Simulation summary

| compound | space group | theory | mean atomic volume [Å^3/atom] |
|---|---|---|---|
| orthorhombic TlAgNpSe3 | No. 63 | r2SCAN+rVV10 | 27 |
| monoclinic Cs2ZrI4Br2 | No. 12 | r2SCAN+rVV10 | 40 |